| Compound | Symmetry | System | Functional | Remark | Result |
|---|---|---|---|---|---|
| Mo(110), with half a layer of O in threefold hollows (2×1) | - | band of the bend of OH bonded to three Mo (mixed with the Mo-O stretch of OH bonded to three Mo; the lower in wavenumber of 2 such; one mode per cell) at the reacting site after the step H2O → OH* + H* (H2O dissociates at a bond to H), 1.1 nm² cell | rev-vdW-DF2 | not checked against measurements; the product may have lower forms | infrared intensity (per cell, field normal to the surface) 4.9 km/mol |
| perovskite SrHfO₃ with 1 Bi and 1 Li both substituting for Sr per 8 formula units | - | Pm-symmetry configuration, lowest in energy of those found, stress σ = 0, pseudocubic directions with c ≥ b ≥ a | PBEsol on r²SCAN+rVV10 geometries | not checked against measurements | mean Born effective charge of Sr along a 2.44 e; mean Born effective charge of Sr along b 2.57 e; mean Born effective charge of Sr along c 2.58 e; mean Born effective charge of Bi along a 4.28 e; mean Born effective charge of Bi along b 3.77 e; mean Born effective charge of Bi along c 4.60 e |
| HfO₂ layer on the (001) surface of germanium | - | added F atom (bonded to 1 Ge at 1.72 Å; 0.9 Å into the amorphous HfO2 from the interface) at a Ge dangling bond (backed by two Ge and one O) with added F (charge 0; 0.2 Å into the amorphous HfO2 from the interface) in a stack | HSE06 | one small model of the interface | intrinsic-atomic-orbital (IAO) charge of F (ground state) -0.49 e |
| clean β-Si₃N₄(10-10) surface | - | surface N atom (bonded to 3 Si; 2.0 Å below the adsorbate-free surface's top heavy atom; N-Si 1.72 to 1.75 Å) beside reacted WF6 (split into F4W (on N) and 2 × F (on Si)), at a coverage of 0.76/nm² | PBEsol ΔSCF on r²SCAN+rVV10 geometries | its lab check passed, but had no case like this; other products may be lower | core-level N 1s binding energy (from the vacuum level of the adsorbate-free surface, calibrated to one measured line) 402.89 eV; core-level N 1s binding-energy shift (relative to the substrate's own line) -0.77 eV |
| amorphous In-Ga-Zn oxide (In:Ga:Zn = 3:2:1) | - | O atom (of a hydroxyl; neighbours Ga at 1.97 Å (which has 5 O), In at 2.22 Å (6 O), In at 2.47 Å (6 O); H at 0.975 Å; 0.97 Å from the defect) at interstitial H (charge +1; as a hydroxyl; nearest metals Ga at 2.4 Å, In at 2.6 Å, Ga at 2.7 Å, Ga at 2.7 Å and In at 3.2 Å), 1 eV broadening, energy scale calibrated to ZnO's measured peak | r²SCAN with a full core hole | not checked against measurements; a learned potential made the glass | peak cross-section of the O K-edge absorption (1st of 2 peaks) 1.25 Mb; peak cross-section of the O K-edge absorption (2nd of 2 peaks) 0.89 Mb |
| a-Ga-Zn-O (cation ratio Ga:Zn = 1:2) | - | O atom (bonded to 2 Ga and 1 Zn; 3.68 Å from the defect) at interstitial H (charge -1; as a hydroxyl; nearest metals Zn at 2.3 Å, Zn at 2.4 Å, Zn at 2.4 Å, Zn at 2.7 Å and Ga at 2.9 Å) | r2SCAN | such values missed their lab check; a learned potential made the glass; it may ionize in a larger cell; metals trap two of the electrons, and in HSE06 such forms are almost never as stable as charge +1; includes a lasting rearrangement of the glass | quadrupole coupling C_Q of ¹⁷O 4.92 MHz; field-gradient asymmetry η 0.69 |
| AlN(10-10) with each surface Al terminated by one F and each surface N by one H | - | etch step *NH + HI(g) → I (on 1 Al) + *NH-H (HI splitting its H-I bond), computational cell spanning 0.93 nm² in the surface plane | transition-state theory on RPBE//r²SCAN+rVV10 | not checked against measurements | log10 of the rate of crossing the barrier in s⁻¹ (from the gas at 1 Torr, per free site, 25 °C) -45.3; log10 of the rate of crossing the barrier in s⁻¹ (from the gas at 1 Torr, per free site, 250 °C) -25.0; log10 of the rate of crossing the barrier in s⁻¹ (from the gas at 1 Torr, per free site, 600 °C) -14.1 |
| 6-cation-layer unsupported (101) slab of anatase TiO₂ (space group I41/amd) | - | 2 × 1 lateral supercell, no passivation, Sr_Ti ×1 and V_O ×1 per 39 Å² cell, dopants in the mid-slab layers | r²SCAN+rVV10 | not checked against measurements | solution energy (taking up rock-salt SrO and giving off rutile TiO2) 1.372 eV per Sr; magnitude of the change on doping in the vacuum-level step 0.43 eV |
| rutile tin dioxide | P4₂/mnm, #136 | V_O center, total magnetic moment 0 μB for q = +2 and 1 μB for q = +1 | DD-r²SCAN | - | transition level above valence band (+2/+1) 3.00 eV; transition level below conduction band (+2/+1) 0.99 eV |
| tetragonal (P42/nmc) Hf0.5Zr0.5O2 with Zn on 3.12% of the cation sites and compensating vacancies on 1.56% of the O sites | - | clamped to the polar phase's (111) plane at 0% biaxial strain, in its own lowest orientation, one quasi-random Zr16Hf15ZnO63 cell | HSE06 on r²SCAN+rVV10 geometries | the same calculation in r2SCAN+rVV10 missed its lab check | energy relative to the polar Pca21 film 34.9 meV per formula unit |
| diffusion of the interstitial O along the coincidence interface of C54 TiSi2(001) with Si-terminated 3C-SiC(111) | - | matched at 3:7 surface cells, rotated by 10.7°, SiC strained by 1.6% and 1%, with a the shortest axis and c the longest | RPBE | the same calculation in r2SCAN missed its lab check; an idealized interface | migration barrier (along [110]) 1.60 eV; migration barrier (in the plane, perpendicular to [110]) 1.60 eV; migration barrier in the easiest direction minus the bulk's 1.25 eV; migration barrier in the easiest direction minus the bulk's, plus the segregation energy -1.02 eV |
| O vacancy decorated with 2 H atoms near the amorphous Al₂O₃/amorphous SiO₂ interface | - | distance from interface 1 into the amorphous SiO₂: 0.5 Å | HSE06 | one site in one model; this method missed its lab check | transition level above valence band of amorphous Al2O3 (0/-2) 5.08 eV |